DFT results

| crystal | space group | system | functional | remark | result |
|---|---|---|---|---|---|
| trigonal AlAsGaN | P3m1 | +4.5% uniaxial strain along [1-100] | r2SCAN meta-GGA | - | density of states within about 0.2 eV of the Fermi level 0.103 states/eV per atom |
| rhombohedral AlCGaO | R3m | - | DFT (PBEsol) | without LO-TO splitting | top optical phonon 696 cm-1 |
| Ti2CN | Cmmm | +2.4% shear strain between [001] and [100] | r2SCAN meta-GGA | - | density of states within about 0.4 eV of the Fermi level 0.307 states/eV per atom; energy relative to the unstrained cell 3.606 meV/atom; shear stress 4.947 GPa |
| orthorhombic C4Ta3Ti | Cmmm | - | DFT (PBEsol) | - | volume 10.7 Å³/atom |
| tetragonal AlN2Y | P4/mmm | - | PET-OMat-S (machine-learned potential) | - | shear modulus (Hill average) 134.8 GPa; Young's modulus (Hill average) 322.1 GPa; elastic constant C11 366.7 GPa; elastic constant C12 58.49 GPa; elastic constant C13 97.40 GPa; elastic constant C33 341.3 GPa |
| tetragonal Ni4Pd5Ta2Ti | I4/mmm | - | DFT (PBE) | - | lattice constant a 3.838 Å; lattice constant c 22.84 Å |
| tetragonal O2SnZn | P4mm | - | rev-vdW-DF2 | - | elastic constant C11 92.04 GPa; elastic constant C12 84.77 GPa; elastic constant C13 7.78 GPa; elastic constant C33 17.06 GPa; elastic constant C44 -4.79 GPa |
| Fe5Pt3Ni2 | P4/mmm | - | DFT (PBEsol) | - | volume 12.4 Å³/atom |
| orthorhombic BeCOSi | Amm2 | - | MACE-MPA-0 (machine-learned potential) | - | energy of formation -1.01 eV/atom |
| trigonal Hf3N6Nb2Ti | P-3m1 | - | WC | - | energy of formation -1.93 eV/atom |
| Sn4S3SeTe4 | P3m1 | +1.8% shear strain between [11-20] and [1-100] | PBE+D3(BJ) | - | mean distance to the nearest neighbour 2.761 Å; shortest distance from Te to its first shell of neighbours 2.924 Å; longest distance from Te to its first shell of neighbours 2.941 Å |
| monoclinic Co3Ni2Si10 | C2/m | - | DFT (PBEsol) | - | volume 12.6 Å³/atom |
| trigonal ordered ZnSe0.5Te0.5 | P3m1 | - | DFT (PBE) | - | mean electron mass 0.10 m_e |
| orthorhombic Hf2KO6Sc | Amm2 | - | SevenNet-l3i5 (machine-learned potential) | - | lowest optical phonon at the zone centre (negative if imaginary) 26.54 cm⁻¹ |
| CaZrMn2Co2 | Imm2 | +1% biaxial strain in the (001) plane | DFT (PBEsol) | - | net moment 0.84 μB/atom |
| trigonal CdMgTe3Zn | P3m1 | - | PBE+D3 | - | volume 32.1 Å³/atom |